(101) surface of α-cristobalite SiO2 with 4.9 single Si-OH groups per nm², reaction O-[C3H9Si]* + MoO2Cl2 → O-MoOCl2(O[C3H9Si])* at a full inhibitor layer of (dimethylamino)trimethylsilane (bound by SiMe3(NMe2) + H* → SiC3H9* + C2H7N; 2.5 per nm²), 1.63 nm² surface unit cell by optB88-vdW//r2SCAN+rVV10 (remark: not checked against measurements) => apparent activation energy relative to the separated reactants 1.39 eV, reaction barrier from the adsorbed state 1.87 eV, energy of the adsorbed products relative to the separated reactants -0.56 eV
the aqueous cleavage of the Si-N bond of Si(OH)-NH at a corner of the cage Si4(NH)6, whose other corners bear H (a cluster model of silicon nitride) by OH⁻, 3 further explicit waters, etchant at 1 mol/L, associative path by B3LYP-D4/C-PCM (remark: this method missed its lab check; ωB97M-V's Si-N barriers are far below those from measured etch rates) => Gibbs free energy increase at 25 °C between the two points that define the ωB97M-V barrier 70.0 kJ/mol
(10-10)-oriented AlN whose outermost Al atoms each carry one NH2 and whose outermost N atoms each carry one H, C atom (in C6H18HfN3; bonded to 3 H and N; one of 6 alike) of the adsorbed product of the step N-H* + Hf(NMe2)4 → N-Hf(NMe2)3* + HNMe2, areal coverage of 1.08 per square nanometer by r2SCAN on r2SCAN+rVV10 geometries (remark: the product may have lower forms) => ground-state partial charge on C from Bader analysis 0.43 e, Bader atomic charge q(C) in the core-hole final state, hole charge counted -0.76 e, gain in QTAIM electron population of the adsorbate due to the core hole (exaggerates the charge transfer) 0.12, range (max − min) of C 1s shifts over like atoms in the initial-state approximation 0.55 eV
the gas-phase dissociative ionization e⁻ + FeOF2 → FeOF⁺ + F + 2 e⁻ by r2SCAN-D4//ωB97X-D3(BJ) (remark: not checked against measurements; a ground state's spin is unsure) => thermodynamic threshold energy at 0 K 14.38 eV
amorphous HfO2 with 6.7 OH per nm², inhibitor layer of butylamine (bound by BuNH2 + OH* → C4H10N* + H2O), 1.19 nm² cell by ωB97M-V//r2SCAN+rVV10 (remark: r2SCAN+rVV10 missed its lab check on layers' densities and losses; one patch of a glass that a learned potential made; the full layer is unfavourable at 200 °C and 100 Pa) => saturation uptake per unit area, until sites run out or further molecules gain over 0.5 eV less than the first 4.2 molecules per nm²
bare Cu(111), C atom (bonded to 3 C, and to Cu of the surface) of intact adsorbed benzaldehyde, coverage 1.14 per nm² by RPBE ΔSCF on r2SCAN+rVV10 geometries (remark: its lab check passed, but had no case like this) => Fermi-referenced C 1s XPS binding energy calibrated to a single measured peak 284.54 eV
bixbyite In2O3 [Ia-3], oxygen-site nitrogen (N_O), charge 0, spin 1/2, about C1 symmetry, nucleus: In with 1 N at 2.13 Å and 5 O at 2.17 to 2.25 Å, 2.13 Å from the atom with the most spin by PBEsol on HSE06 geometries (remark: the isotropic part lacks core polarization) => ¹¹⁵In isotropic hyperfine constant -196 MHz, ¹¹⁵In anisotropic HF coupling A_aniso (A∥ = A_iso + 2A_aniso) -0.70 MHz
rutile-phase TiO2 containing 1 Al and 1 Ta in place of Ti atoms per 16 formula units, lowest arrangement found, stress-free, space group Fmmm, the ideal rutile cell's axes a ≤ b, single domain at 0 K and fixed strain by DFT (LDA) (remark: the same calculation in r2SCAN+rVV10 missed its lab check; functionals disagree over twofold along one direction; undoped rutile TiO2 comes out much too soft) => mean static relative permittivity 177, static dielectric constant along a 156, εb(0) 156, c-axis static dielectric constant 221
the reaction AlH3(N(CH3)3)* → AlH3* + N(CH3)3* on Ru(0001) by rev-vdW-DF2 (remark: this method puts whole depositions too far uphill) => reaction energy E_rxn, non-interacting separate adsorbates 0.56 eV
hydrolytic cleavage by liquid water of the Si–N bond in Si(OSiH3)2(NH2)-NHSiH3 (a molecular model of SiO_xN_y), 3 additional explicit water molecules, pure water, associative mechanism by ωB97M-V/SMD//B3LYP-D4 (remark: this method missed its lab check; ωB97M-V's Si-N barriers are far below those from measured etch rates) => gas-phase electronic contribution to ΔG‡ at 25 °C 32.3 kJ/mol, continuum solvation contribution to the Gibbs energy of activation at 25 °C -10.7 kJ/mol, ΔZPVE term in ΔG‡ (25 °C) 6.6 kJ/mol, thermal enthalpy component of the free energy barrier at 25 °C -9.6 kJ/mol, -TΔS term in the Gibbs free energy barrier at 25 °C 68.2 kJ/mol
gas-phase dissociative electron attachment e⁻ + c-C4H6F2 → C4H6F⁻ (SMILES F[C]1CCC1) + F, parent molecule: 1,1-difluorocyclobutane by r2SCAN-D4//ωB97X-D3(BJ) (remark: not checked against measurements) => thermodynamic threshold energy at 0 K 4.91 eV
Ir [Fm-3m], interstitial Cl at the 1/2⟨110⟩ 60° dislocation, Burgers vector 1/2⟨110⟩, line along ⟨110⟩, glide plane (111), one defect per 8.1 Å of line by DFT-PBEsol => nearest-neighbor distance of Cl in the bulk 2.06 Å, Lowdin charge of Cl, bulk 0.58 e
gas-phase reaction Al(CH3CH(CH2)CH3)3 → Al(CH3CH(CH2)CH3)2 + CH3CH(CH2)CH3 by a collision-limit estimate on CCSD(T)//PBE0-D3(BJ) with Lindemann falloff (remark: not checked against measurements) => log10 of the upper limit to the rate constant in s⁻¹ at 300 °C in 100 Pa of N2 -8.7
GaN [P6_3mc], wurtzite phase, under uniaxial tensile stress in the [2-1-13] direction by DFT-r2SCAN (remark: this method missed its lab check) => ideal tensile strength (ITS, first local maximum in true stress) 37.6 GPa, ratio of theoretical strength to Young's modulus (σth/E) 0.134
the gas-phase dissociative ionization e⁻ + RuF2(CO) → RuF2⁺ + CO + 2 e⁻ by ωB97M-V//ωB97X-D3(BJ) (remark: not checked against measurements) => thermodynamic threshold energy at 0 K 11.21 eV
antipolar orthorhombic (Pbca) ZrO2 doped with 3.12 cat.% Si, zero stress, one Zr31SiO64 special quasirandom structure (SQS) by DFT (LDA) (remark: not checked against measurements) => min(apc, bpc, cpc) 4.976 Å, median of the three pseudocubic lattice parameters 5.028 Å, pseudocubic long-axis length 5.194 Å